Simulation summary

Calculations on the (110) surface of Cs2TaF2Br4 (space group C2/m) (6.1 Å film) with HSE yield a calculated bandgap of 0.0 eV.

Calculations on the (10-10) surface of BaPd2Au (space group R-3m) (6.7 Å film) with optB88-vdW yield a calculated bandgap of 0.0 eV.

Calculations on a (11-20) surface slab of BaZnGe (thickness ≈ 9 Å, Sr substituted for the outermost Ba) with optB88-vdW yield a calculated bandgap of 0.2 eV.

Calculations on an ultrathin sheet of In2ZrSe3 (space group P21/m) (1L) with DFT-LDA yield a calculated bandgap of 0.2 eV.

Calculations on La4B2O5 (space group C2/m) with GGA-PBEsol yield a calculated bandgap of 0.0 eV.

Calculations on HfZr2S3Se3 (space group Cm) with HSE06+D3(BJ) yield a calculated bandgap of 1.3 eV.

With GGA-PBEsol, we obtain for Hf3Co2Zn3 (space group P-62m) a calculated bandgap of 0.0 eV.

With vdW-DF-C09, we obtain for Cs2TaVCl12 (space group P2/m) (remark: doubtful: it relaxed to a cell whose proportions differ from the given one's by over 8%) a calculated bandgap of 0.8 eV.

Calculations on the (110) facet of ZrCu2In (space group Fm-3m) (film thickness 6.7 Å) with HSE yield a calculated bandgap of 0.0 eV.

With optPBE-vdW, we obtain for the (100) facet of Na2CrO4 (sodium chromate(VI)) (space group I-42m) (film thickness 13.8 Å) a calculated bandgap of 2.7 eV.

With N12, we obtain for the (010) facet of CrRu2 (space group Pnma) (film thickness 8.0 Å) a calculated bandgap of 0.0 eV.

With r²SCAN, we obtain for the (100) facet of NbPd (space group C2/m) (film thickness 18.1 Å) a calculated bandgap of 0.0 eV.

Calculations on the (110) facet of RuIrCuAl (space group P4mm) (film thickness 6.1 Å) with HISS+SOC yield a calculated bandgap of 0.0 eV.

With HSE, we obtain for the (001) facet of Au6CuIn2 (space group P42/mnm) (film thickness 8.0 Å) a calculated bandgap of 0.0 eV.

With GGA-PBEsol, we obtain for the (11-20) facet of AuAg3In (space group R3m) (film thickness 10.4 Å) a calculated bandgap of 0.0 eV.

With r²SCAN, we obtain for a (110) surface slab of CoPt5 (roughly 8 Å in thickness, a {100} face of the cubic parent, outermost cobalt substituted with iron) a calculated bandgap of 0.0 eV.

With mTASK, we obtain for the (001) facet of InAs (indium monoarsenide) (space group P42/mnm) (film thickness 8.6 Å) a calculated bandgap of 1.6 eV. Experimentally, bulk InAs (F-43m) has a band gap of 0.35 eV (298 K).

With HSE, we obtain for the (110) facet of Sc2NiAg (space group P4/mmm) (film thickness 9.0 Å) a calculated bandgap of 0.0 eV.

Calculations on a (010) film of PdZn5 (about 12 Å thick) with HSE yield a calculated bandgap of 0.0 eV.

Calculations on the (0001) facet of CoCu (space group R-3m) (film thickness 16.4 Å) with HSE yield a calculated bandgap of 0.0 eV.

With r²SCAN, we obtain for the (100) facet of MnCo3 (space group I4/mmm) (film thickness 5.2 Å) a calculated bandgap of 0.0 eV.

Calculations on La2Sc2HfZrPt4 (space group C222) with HSE yield a calculated bandgap of 0.0 eV.

Calculations on the (11-20) surface of LaTlSSe (space group R3m) (4.3 Å film) with r²SCAN yield a calculated bandgap of 2.8 eV.

With vdW-DF2, we obtain for ZrPd7As2 (space group I4/mmm) a calculated bandgap of 0.0 eV.

Calculations on CaAu3Zn3 (space group P63/m) with GGA-PBEsol yield a calculated bandgap of 0.0 eV.

Calculations on NiSi2 (nickel disilicide) (space group Fm-3m) with DFT-LDA yield a calculated bandgap of 0.0 eV.

Calculations on the (0001) surface of TaSn2 (space group P6422) (9.8 Å film) with HSEsol+SOC yield a calculated bandgap of 0.0 eV.

With HISS, we obtain for a sheet of TeSe2 (space group R-3m) (2 layers) a calculated bandgap of 0.9 eV.

Calculations on Zr4Cu4Si3GeAs4 (space group I-42m) with GGA-PBEsol yield a calculated bandgap of 0.0 eV.

Calculations on an ultrathin sheet of WReS4 (space group Pmmn) (layer count 2) with HSEsol yield a calculated bandgap of 0.0 eV.

Calculations on ZrHf2Se6 (space group P-31m) with rMS-RPBEl yield a calculated bandgap of 0.6 eV.

Calculations on a (100) surface slab of W5Mo4 (around 9 Å in thickness) with MGGAC yield a calculated bandgap of 0.0 eV.